r2SCAN gives interstitial Ti at the perfect screw dislocation in Si (Fd-3m) (Burgers vector 1/2⟨110⟩, line along ⟨110⟩, core structure: glide set, reconstructed with a double period, one defect per 15.4 Å of line) (remark: this method missed its lab check) a segregation energy to the dislocation for charge state +1, sign chosen so that positive means attraction of 0.49 eV and a segregation energy to the dislocation for charge state 0, sign chosen so that positive means attraction of 0.87 eV.
HSE06 on r2SCAN geometries gives N on Si's site at the C core of the basal 30° Shockley partial in SiC (P63mc) (4H polytype, Burgers vector 1/3⟨1-100⟩, line along ⟨11-20⟩, glide plane (0001), core structure: glide set, with its core atoms paired along the line, one defect per 12.3 Å of line) (remark: the same calculation in r2SCAN missed its lab check in Si) a dislocation binding energy for a Fermi level 0.46 eV above the valence band maximum, positive if attractive of 0.93 eV and a dislocation binding energy for a Fermi level 2.39 eV above the valence band maximum, positive if attractive of 1.92 eV.
HSE06 on r2SCAN geometries predicts that Ni on In's site at the perfect screw dislocation in cubic indium monophosphide (F-43m) (Burgers vector 1/2⟨110⟩, line along ⟨110⟩, core structure: glide set, reconstructed with a double period, one defect per 16.7 Å of line) (remark: the same calculation in r2SCAN missed its lab check in Si) has a binding energy to the dislocation (positive = attractive) for a mid-gap Fermi level, charge state 0 at the core and -1 in the bulk of 0.79 eV, a segregation energy to the dislocation for charge state 0, sign chosen so that positive means attraction of 1.24 eV and a segregation energy to the dislocation for charge state -1, sign chosen so that positive means attraction of 0.16 eV.